Computed values

Crystal, Symmetry, Case, Functional, Remark, Result
TiMn2Fe5, No. 139, -, r2SCAN, doubtful, E_f 0.1 eV/atom
Ga6Al2Se5S3, P3m1, -, HSE06+D3, -, calculated smallest valence-to-conduction band gap at the same k-point 2.415 eV
TlSe-type InGaSe2, -, -, HSE06, -, volume per atom 26 Å³/atom
LaCuAl, No. 187, on the lattice of LaPdAl, HSE06, -, "near-Fermi-level density of states (DOS, window half-width ≈ 0.2 eV) 0.843 states/eV per atom; mean carrier speed at the Fermi energy 3.663 10⁵ m/s"
K2ZnCl2Br2, No. 139, -, LDA+U, -, volume per atom 25 Å³/atom
SrTiV2O8, No. 164, "+3.6% biaxial strain in the (11-20) plane, other dimensions held", PET-OMat-S (machine-learned potential), -, energy difference ΔE with respect to the unstrained lattice 17.95 meV atom⁻¹; average of the two in-plane principal stresses (tension taken as positive) 4.855 GPa
VMn4Mo5, No. 123, -, PBEsol+SOC, -, "near-Fermi-level density of states (DOS, window half-width ≈ 0.2 eV) 1.278 states/eV per atom"
HfTaO4, No. 129, -, CHGNet 0.3.0 (machine-learned potential), -, volume per atom 11 Å³/atom
ZnIn2S2TeSe, P1, -, r2SCAN, -, volume per atom 28 Å³/atom
ScAgZn6, No. 38, -, r2SCAN, -, mass density 7.224 g/cm³; mean nearest-neighbour (NN) spacing 2.744 Å; unit-cell edge length a 7.756 Å; cell parameter along the b axis 5.723 Å; cell parameter along the c axis 16.94 Å
Pb4GaTaO8, Cmmm, -, r2SCAN, -, orientationally averaged effective hole mass (harmonic average) 0.554 mₑ
Cr2NbWN4, P3m1, -, WC, -, "near-Fermi-level density of states (DOS, window half-width ≈ 0.2 eV) 0.419 states/eV per atom"